First-principles data

Lithium on the zinc site next to interstitial hydrogen (Li_{Zn}–H_{i}) in B4 ZnO (charge 0, C3v symmetry, local vibrational mode: the 3rd highest of 5, shared by the defect's Li and H, 2-fold degenerate) was studied in PBEsol at r²SCAN's lattice (remark: its lab check passed, but had no case like this; may lie within the host's longitudinal optical band), where its harmonic wavenumber equals 578 cm-1. Within DFT (r2SCAN), an O vacancy near the interface of orthorhombic Hf0.5Zr0.5O2(100) on amorphous SiO2 (5.7 Å into the orthorhombic Hf0.5Zr0.5O2 from interface 2, at a site bonded to 2 Hf + 1 Zr, Fermi level at the VBM of orthorhombic Hf0.5Zr0.5O2, against O2 molecules) (remark: one site in one model; a nearby site is lower; a lower state of another sort isn't counted; not checked against measurements) is found to have a formation energy (charge +1) of 3.42 eV. gaseous ZnCl2(CO) (name: carbonyldichlorozinc) was studied in ωB97X-D3(BJ), where its Zn-Cl distance (center to ligand) equals 2.109 Å, its Zn-C distance equals 2.499 Å, its smallest C-Zn-Cl angle equals 98 degrees, its largest C-Zn-Cl angle equals 99 degrees and its Cl-Zn-Cl angle equals 164 degrees. The adsorbed product of the step O-H* + Zr(NMe2)4 → O-Zr(NMe2)3* + HNMe2 on α-cristobalite SiO2(101) with 4.9 single silanols per nm² (coverage 0.61 per nm²) was studied in r²SCAN on r²SCAN+rVV10 geometries (remark: the product may have lower forms), where its shift of the vacuum level by the adsorbate (relative to the adsorbate-free surface) equals -0.48 eV. a lone Cu adatom on suspended monolayer graphene with a Stone-Wales defect was studied in rev-vdW-DF2 on r²SCAN+rVV10 geometries (remark: not checked against measurements), where its barrier to pass through the sheet from where it lands equals 4.52 eV. the gas-phase dissociative electron attachment e⁻ + CH2ClBr → CH2Cl⁻ + Br was studied in ωB97M-V//ωB97X-D3(BJ) (remark: not checked against measurements), where its thermochemical threshold energy at 0 K equals 1.99 eV. Within PBEsol ΔSCF on r²SCAN+rVV10 geometries, an O atom (in CO2; bonded to C) of reacted CO2 (inserted into a surface Si-Si bond) on Si(100)-(2×1), with one OH and one H on each dimer, and every OH on the same side of the row (coverage 0.85 per nm²) (remark: not checked against measurements; other products may be lower; less sure, as electrons probably drifted into a level that the hole pulls down) is found to have a core-level O 1s binding-energy shift (relative to O bonded to C in gaseous CO2) of -5.44 eV. oxygen interstitial (O_i) in a-In-Ga-Zn-O with In:Ga:Zn = 3:2:1 (at a site where it rests at charge 0 as a peroxide ion, with O bonded to Ga at 1.94 Å, Ga at 2.00 Å, and O bonded to Zn at 1.97 Å, Zn at 2.35 Å, Fermi level at the conduction band minimum, against ½O2) was studied in HISS (remark: a learned potential made the glass; not checked against measurements, and a related check on crystals missed; a single hole may be bound too weakly; one site in one model), where its formation energy (charge -1) equals -0.04 eV. cyclo[CH2CH2CH2CH2CH2]* on Ru(0001) was studied in detailed balance with unit sticking on r²SCAN+rVV10//rev-vdW-DF2 (remark: the same calculation in rev-vdW-DF2 missed its lab check on binding energies), where its log10 of the desorption rate constant in s⁻¹ (200 °C) equals 7.8, its log10 of the desorption rate constant in s⁻¹ (300 °C) equals 9.2 and its log10 of the desorption rate constant in s⁻¹ (400 °C) equals 10.2. Cl_O in low-density a-InGaZnO4 (5.24 g/cm³) (at an O site originally bonded to Ga at 1.82 Å, In at 2.15 Å, In at 2.19 Å) was studied in DFT (r2SCAN) (remark: a learned potential made the glass; not checked against measurements; one site in one model), where its reaction energy of filling the O vacancy (negative if favourable) (from ½Cl2, charge 0 when empty and +1 when filled, Fermi level at the conduction band minimum) equals -2.92 eV and its reaction energy of filling the O vacancy (negative if favourable) (from ½Cl2, charge +2 when empty and +1 when filled, Fermi level at the conduction band minimum) equals -3.42 eV. Cu on Si's site in 4H-SiC (space group P63mc) (4H polytype, charge -1, spin 1, on the hexagonal site of Si, about C3v symmetry, nucleus: Cu with 4 C at 2.00 to 2.03 Å, part of the defect and with the most spin) was studied in r²SCAN on HSE06 geometries (remark: not checked against measurements; not fully relaxed), where its quadrupole coupling eQVzz/h of ⁶³Cu equals 70.2 MHz. Within PBE0-D3(BJ)/SMD//B3LYP-D4, the oxidation of the Si–Ge bond in the SiGe cluster model SiH(SiH3)2-GeH3 by HO2⁻ in water (3 further explicit waters, etchant at 1 mol/L, multistep oxidation) (remark: this method missed its lab check; ωB97M-V's barriers for Ge and SiGe are far above those from measured etch rates) is found to have a Gibbs energy barrier at 25 °C (largest rise from the reactants or any minimum reached first) of 46.0 kJ/mol and a log10 of the Eyring rate per bond in s⁻¹ (25 °C, 1 mol/L of etchant) of 4.7. a substrate-free HfO2 film with a thickness of 8 cation layers, cut parallel to the (101) plane of the polar Pca21 crystal (polar axis c, with 3 H2O taken up on each face per 36 Å² cell) was studied in r²SCAN+rVV10 (remark: not checked against measurements; it may have no barrier to the lower form; only metastable), where its mean cation Bader charge in cation layer 7 (counted from the polarization's positive face) equals 2.67 e and its mean cation Bader charge in cation layer 8 (counted from the polarization's positive face) equals 2.68 e. vacancy-compensated Sr-doped Pca2₁ HfO2, Sr on 3.12% of cation sites and vacancies on 1.56% of O sites ((111) film at +1% biaxial strain, one quasi-random Hf31SrO63 cell) was studied in r²SCAN+rVV10, where its volume per cation site equals 33.75 Å³, its mean polar displacement of the anions from their fluorite sites equals 0.273 Å and its mean in-plane stress (positive if tensile) equals 3.6 GPa. the gas-phase dissociative ionization e⁻ + Mg(allyl) → Mg⁺ + allyl + 2 e⁻ was studied in PBE0-D3(BJ)//ωB97X-D3(BJ) (remark: not checked against measurements), where its thermochemical threshold energy at 0 K equals 8.21 eV. O adatom on free-standing phosphorene was studied in dielectric-dependent range-separated hybrid r²SCAN, where its most stable charge with Fermi level in mid gap equals 0.00 e and its only stable charge equals 0.00 e. Within PBE0-D3(BJ)//ωB97X-D3(BJ), the gas-phase dissociation SiMe3(NEtMe) → SiMe3 + NEtMe (remark: not checked against measurements) is found to have a bond dissociation energy at 0 K of 3.80 eV. Within ωB97M-V/SMD//B3LYP-D4 with 12 explicit outer waters plus a DLPNO-CCSD(T) correction found without them, the ionization of [GaCl(H2O)5]²⁺ in water to H⁺ and the conjugate base [GaCl(OH)(H2O)4]⁺ (remark: the same calculation in ωB97M-V/SMD missed its lab check; the method's mean absolute error on like measurements is 1.9 log units) is found to have a pKa at 25 °C of 2.0. Within DFT (r2SCAN), a Si vacancy (V_Si) near the interface of SiO2 with the polar basal faces of 4H-SiC (0.7 Å into the 4H-SiC from interface 1, the Si face, (0001), of 4H-SiC against SiO2, at a site bonded to 3 C + 1 O, Fermi level at the VBM of 4H-SiC, against Si) (remark: one site in one model; includes a wider rearrangement of the stack; its rebonding leaves an atom further out short of a bond; a broken-symmetry spin state; not checked against measurements) is found to have a formation energy (charge -1) of 8.76 eV. Within r²SCAN+rVV10, vacancy-compensated Mg-doped Pca2₁ ZrO2, Mg on 3.12% of cation sites and vacancies on 1.56% of O sites (clamped to the polar phase's (111) plane at +2% biaxial strain, in its own lowest orientation, one quasi-random Zr31MgO63 cell) (remark: not checked against measurements) is found to have an energy relative to the polar Pca21 film of 0.0 meV per formula unit. an isolated pair of neutral Cu and I atoms (lowest electronic state found, classical scattering by the repulsive part of the potential, by centre-of-mass energy) was studied in scalar-relativistic ωB97M-V (remark: not checked against measurements), where its momentum-transfer cross section (at 100 eV) equals 4.33 Å², its momentum-transfer cross section (at 300 eV) equals 2.81 Å², its momentum-transfer cross section (at 1000 eV) equals 1.58 Å² and its momentum-transfer cross section (at 3000 eV) equals 0.833 Å². a slab model of the tetragonal HfO2 (101) surface (P42/nmc, free-standing, 6 cation layers) (indexed on a 3.6 × 3.6 × 5.2 Å cell, 1×2 cell, bare, doped with 2 Al for Hf and 1 O vacancy per 89 Å² cell, dopants in the outermost cation layer) was studied in r²SCAN+rVV10 (remark: not checked against measurements), where its mean effective coordination number of Al equals 4.4, its mean bond length of Al equals 1.831 Å, its mean Bader charge of Al equals 2.49 e, its shortest distance from Al to Al equals 4.46 Å, its shortest distance from Al to O vacancy equals 1.97 Å and its mean change in the bond vectors far from the dopants equals 0.15 Å. gaseous SiCl(OSiH3) (name: chloro(siloxo)silicon) was studied in binary-encounter-Bethe (BEB) theory on Hartree-Fock orbitals with an ωB97M-V threshold (remark: not checked against measurements), where its electron-impact ionization rate coefficient (Maxwellian electrons, kT = 2 eV) equals 2.5e-16 m³/s, its electron-impact ionization rate coefficient (Maxwellian electrons, kT = 3 eV) equals 2.2e-15 m³/s, its electron-impact ionization rate coefficient (Maxwellian electrons, kT = 5 eV) equals 1.5e-14 m³/s and its electron-impact ionization rate coefficient (Maxwellian electrons, kT = 10 eV) equals 7.9e-14 m³/s. Within r²SCAN+rVV10, the reaction BuPO3H2 → O2P(OH)Bu* + H* (by O-H scission; BuPO3H2 = butylphosphonic acid) on hydroxylated m-ZrO2(-111) slab carrying 4.5 bridging OH per nm² (1.33 nm² cell) (remark: the product is barely a minimum) is found to have a length of the new H-O bond in the product of 1.10 Å and a length of the new O-Zr bond in the product of 2.10 Å.